Simulation summary

DFT-PBEsol predicts that a random distribution of Al on the Co sublattice of CoAl (Pm-3m) (starting from ferromagnetic order, with defects on 24% of cobalt positions, or 11.8 out of 100 sites in the crystal) has an rms displacement u_rms of atoms from their lattice sites of 0.14 angstrom and a maximum principal strain of any cell against the equal-volume ideal crystal, uncertainty up to 2 percentage points of 1.1 %. PBEsol + Landauer transport gives Sn at the Σ9 (221)[1-10] symmetric tilt grain boundary in fcc Rh (substituting for Rh, 2.31 solute atoms per nm²) (remark: the same calculation in r2SCAN missed its lab check on pure metals' clean boundaries; may not be converged) an increase in resistance-area product over the clean boundary of 0.103 fΩ m², an ASR (area-specific resistance) of 0.510 fΩ m², an average electron reflection coefficient of 53.4 % and a Landauer conductance per unit area of 1.047 ×10¹⁵ S/m². r²SCAN+rVV10 gives the reaction Al* + 3 F* + 2 PEt3(g) → Al vacancy + AlF3(PEt3)2(g) at a top Al atom (originally bonded to 3 O and 3 F) on fluorinated α-Al2O3(0001), θ(F) = 15.3 nm⁻² (surface area of 1.37 nm² per cell) (remark: not checked against measurements) an overall ΔE per removed atom of 2.38 eV. DFT (r2SCAN) predicts that an O atom (bonded to 3 In and 1 Zn; 2.89 Å from the defect) at an O vacancy with one H 2.7 Å away (charge -1; as H on metal; the missing O was bonded to 1 Ga and 2 Zn; the metals nearest to the vacant site are Ga at 1.4 Å, Zn at 1.8 Å, Ga at 2.9 Å, Zn at 3.4 Å and Ga at 3.7 Å) in low-density non-crystalline InGaZnO4 (mass density 5.53 g/cm³) (remark: not checked against measurements; a learned potential made the glass; metals trap two of the electrons, and in HSE06 such forms are almost never as stable as charge +1; without the cell's charged background, about 0.2 eV higher per unit of positive charge; with the core hole its sign may differ) has an O 1s binding energy shift without final-state effects, relative to the O average in the defect-free film of -0.28 eV and an initial-state O 1s core-level binding energy shift relative to the same atom in the defect-free structure of -0.19 eV. r²SCAN+rVV10 gives bixbyite-type In2O3(111) with 6.8 HCl per nm² adsorbed on the clean surface (surface area of 1.78 nm² per cell) (remark: a rebuilt layer, which a real surface needn't reach; from a provisional projection) an average ICOHP of the intact O–In back bonds before surface modification (lifted surface O bonded to 1 added H) of -4.16 eV and an average ICOHP of the intact O–In back bonds after modification for a lifted surface O atom bonded to 1 added H of -3.83 eV. HSE06-D3(BJ)//r²SCAN+rVV10 with a CCSD(T) cluster correction predicts that the etch step (*O)3SiF + HF(g) + HF(g) → (*O)2SiF2 + *OH + HF(g) (HF breaking the Si-O back bond, with a second HF as the proton's relay) on (101) α-cristobalite SiO2 bearing 4.9 NH2 groups per nm² (simulation cell of 1.63 nm²) (remark: r2SCAN+rVV10 missed its lab check on barriers; the surface is metastable, as it has a lower form) has an activation barrier relative to the adsorbed reactants of 1.49 eV, a ΔE‡ measured from the separated reactants of 0.44 eV and an energy barrier for the back reaction from the adsorbed product complex of 0.64 eV. DFT (r2SCAN) predicts that V_O + H near the interface of a-HfO2 on a-Al2O3 (at a depth of 0.9 Å in amorphous HfO2 from interface 1) (remark: one site in one model; the passivant doesn't stay bonded at the defect; this method missed its lab check) has an O–H interatomic distance, q = +3 of 0.983 angstrom, a harmonic O-H stretching-mode wavenumber (q = +3) of 3335 1/cm, an O-H stretch wavenumber with anharmonic correction, charge +3 of 3024 1/cm, a harmonic vibrational frequency of the O-D stretch, charge +3 of 2428 1/cm and an anharmonic O-deuterium stretching vibrational frequency in the +3 charge state of 2265 1/cm. HISS predicts that interstitial C near the interface of Al2O3 on 4H-SiC(0001) (2.8 Å into the amorphous Al2O3 from interface 1, the Si face, (0001), of 4H-SiC against Al2O3, bonded to 1 Al + 2 O at charge +2, bonded to 2 Al + 1 H + 1 O at charge -2) (remark: one site in one model; its rebonding leaves an atom further out short of a bond; the defect moves or rebonds away from this site; its depth differs with its charge; the same calculation in HSE06 missed its lab check) has a disproportionation energy U_eff for 2 D^q → D^(q+1) + D^(q−1), q = +1 of -0.03 eV. B3LYP-D4/C-PCM predicts that TS3, Si-O scission of Si(OSiH3)2(OH)-OH (SiO2 cluster) by HF2⁻ + NH4⁺, aqueous (3 further explicit waters, etchant at 1 mol/L, its parts already together, associative path; at this point: Si-O breaks) has a distance between the central Si and the leaving O of 2.241 angstrom and an imaginary-mode frequency νi (magnitude) of 119 1/cm. r²SCAN+rVV10 predicts that monoclinic ZrO2 (P21/c) alloyed with Ce at 6.25% of the metal sites (film constrained in plane to the (111) net of the polar phase, biaxially strained by +1%, own lowest-energy orientation, alloy modeled by one Zr30Ce2O64 SQS) (remark: not checked against measurements) has a film energy relative to the polar orthorhombic phase (Pca2_1) film of 27.8 meV per formula unit. DFT (r2SCAN) predicts that an O atom (bonded to 2 Ga and 1 Zn; 3.92 Å from the defect) at interstitial H (charge -1; as H on metal; nearest metals Zn at 1.7 Å, Zn at 1.7 Å, Ga at 2.5 Å, Ga at 3.1 Å and Ga at 3.3 Å) in a-Ga-Zn-O (cation ratio Ga:Zn = 2:1) (remark: such values missed their lab check; a learned potential made the glass; usually not the lowest form at this charge; includes a lasting rearrangement of the glass) has a C_Q(¹⁷O) of 5.57 MHz and an electric-field-gradient (EFG) asymmetry η of 0.32. r²SCAN+rVV10 gives the reaction O-H* + O-Sn(OH)3* → (O)2Sn(OH)2* + H2O (condensation; following O-H* + SnCl4 → O-SnCl3* + HCl and then O-SnCl3* + H2O → O-SnCl2(OH)* + HCl and then O-SnCl2(OH)* + H2O → O-SnCl(OH)2* + HCl and then O-SnCl(OH)2* + H2O → O-Sn(OH)3* + HCl; the grafted Sn is bonded to one O and one OH of the surface) on hydroxylated rutile SnO2(110), with 4.7 terminal OH and 4.7 bridging OH per nm² (1.29 nm² cell) (remark: sensitive to the slab's thickness) a zero-point energy correction to the activation energy of -0.08 eV and a change in zero-point energy on reaction to the separated products of -0.11 eV. G0W0@ωB97X-D3(BJ)//ωB97X-D3(BJ) gives gaseous MoClI (name: chloroiodomolybdenum) (remark: not checked against measurements) an ionisation energy of occupied level 7, counted from the highest, degenerate levels grouped of 10.8 eV, an ionisation energy of occupied level 8, counted from the highest, degenerate levels grouped of 10.9 eV, an ionisation energy of occupied level 9, counted from the highest, degenerate levels grouped of 11.2 eV, an ionisation energy of occupied level 10, counted from the highest, degenerate levels grouped of 11.8 eV, an ionisation energy of occupied level 11, counted from the highest, degenerate levels grouped of 12.4 eV and an ionisation energy of occupied level 12, counted from the highest, degenerate levels grouped of 12.9 eV. HSE06 on r²SCAN geometries gives a Ga atom (bonded to 4 O; 3.02 Å from the defect) at interstitial H (charge -1; as a hydroxyl; nearest metals Ga at 2.4 Å, Ga at 2.5 Å, Zn at 2.8 Å, Ga at 2.9 Å and Ga at 3.0 Å) in amorphous Ga-Zn oxide (Ga:Zn = 5:1) (remark: such values missed their lab check; a learned potential made the glass; metals trap two of the electrons; includes a lasting rearrangement of the glass) a ⁷¹Ga quadrupolar coupling constant C_Q of 15.5 MHz. PBE0-D3(BJ)/SMD//B3LYP-D4 predicts that H3O⁺-assisted hydrolysis of the Nb–N bond of NbO(OH)2-NHNbO(OH)2 (a model cluster for the oxidized niobium nitride surface) in water (explicit solvation by 3 extra waters, 1 molar etchant, hydrolytic mechanism) (remark: this method missed its lab check; the metal has fewer neighbors than in many solids, so may react far more easily than its film; the metal may hold too few waters; ωB97M-V's barriers on metals are below measured ones; forms with a further bridge, which can be much lower, were left out) has an effective activation Gibbs energy at 25 °C (maximum rise above the lowest preceding minimum, reactants included) of 21.8 kJ/mol and a log10(k_Eyring/s⁻¹) per bond at 25 °C with 1 mol/L etchant of 9.0. r²SCAN ΔSCF on r²SCAN+rVV10 geometries predicts that an I atom (bonded to H, and to Ni of the surface) of intact adsorbed HI on bare NiSi(010), in the setting Pnma, whose b is the shortest axis (coverage 0.89 per nm²) (remark: not checked against measurements; the thin slab distorts; the surface is metastable, as it has a lower form; at best metastable, as a reacted form is lower) has a ΔBE(I 3d5/2) vs. I bonded to H in HI(g) (adsorbate-free surface work function Φ added) of -1.94 eV, an I 3d5/2 BE shift, initial-state part (adsorbate-free surface WF added, reference: I bonded to H in gas-phase HI) of 1.17 eV and an I 3d5/2 BE shift due to final-state effects, referenced to I bound to H in HI vapor (WF of the adsorbate-free surface added to the BE) of -3.11 eV. hybrid DFT (HSE06) predicts that Ni_W with adjacent adsorbed H in monolayer 2H-WSe2 without substrate (remark: the spin is unsure; such sites, shapes and spins missed their lab check) has a total spin magnetisation (q = -2) of 1 μ_B. HSE06 on r²SCAN geometries gives a Zn atom (bonded to 4 O; 3.48 Å from the defect) at an O vacancy holding one H (charge -1; as H on metal; the missing O was bonded to 2 In and 2 Zn; nearest metals In at 2.0 Å, Zn at 2.0 Å, In at 2.1 Å, Zn at 2.3 Å and Ga at 3.4 Å) in amorphous indium gallium zinc oxide with an atomic ratio of In:Ga:Zn = 2:1:2 (remark: such values missed their lab check; a learned potential made the glass; it may ionize in a larger cell; metals trap two of the electrons, and in HSE06 such forms are almost never as stable as charge +1) a nuclear quadrupole coupling constant C_Q of ⁶⁷Zn of 17.8 MHz. DD-PBE0 on HSE06 geometries predicts that a nearest-neighbor Y_Hf–V_O pair in zircon-type HfSiO4 (Q = 0, S = 1/2, point group ~Cs) (remark: this charge is never the stable one) has an integrated spin density summed over all Hf sites of 0.05 electrons, an integrated spin density summed over all O sites of 0.32 electrons, an integrated spin density summed over all Si sites of 0.56 electrons and an integrated spin density summed over all Y sites of 0.07 electrons. DD-RSH-CAM gives C on Se's site in MgZn3Se4 (P-43m) (an ordered alloy) an ε(0/-1) − Ev of 1.22 eV, an Ec − ε(0/-1) of 2.16 eV, an ε(-1/-2) − Ev of 2.39 eV and an Ec − ε(-1/-2) of 0.98 eV. LC-ωPBE-D3(BJ)/SMD//B3LYP-D4 with no outer waters gives the aqueous conversion of [In(C6H18N4)(H2O)2]³⁺ (distorted octahedral, singlet, ligand bound by 4 amine N) to [In(C6H19N4)(OH)(H2O)2]³⁺ (octahedral, singlet, ligand bound by 3 amine N, protonated at amine N) (balanced by liquid water; ligand, in any protonation state: triethylenetetramine) (remark: not checked against measurements) a ΔG° at 25 °C of 12.6 kJ/mol. RPBE//r²SCAN+rVV10 predicts that the reaction HCl(g) → HCl(surface, split or whole) on 4H-SiC(11-20), originally bare, with an adsorbed HCl density of 0.9 nm⁻² (surface area of 1.07 nm² per cell) (remark: r2SCAN+rVV10 missed its lab check on metals) has an integral reaction energy at this coverage, averaged from zero coverage of -2.76 eV. HSE06 ΔSCF on r²SCAN+rVV10 geometries predicts that a C atom (in C2H8NSi; bonded to 3 H and N; one of 2 alike) of reacted SiH3(NMe2) (split into C2H8NSi (on Al and N) and H (on Al)) on bare AlN(10-10) (coverage 1.08 per nm²) (remark: its lab check passed, but had no case like this; other products may be lower) has a C 1s BE (vs. E_vac of the adsorbate-free surface, one-point calibration to experiment) of 291.28 eV. DFT-PBEsol predicts that diffusion of F along the Cu(111)–Ru(0001) coincidence boundary (CSL-type match of 13:12 surface cells, in-plane rotation 16.1°, Ru strain -2.7% and -2.7%) (remark: the same calculation in r2SCAN missed its lab check; an idealized interface) has an energy of substitutional F above the most favourable F configuration there of 0.00 eV, an E(F_Cu + V_Cu pair) − E(most stable F state there) of 0.60 eV and a relative energy of interstitial F, referenced to the most stable F state there of 0.87 eV.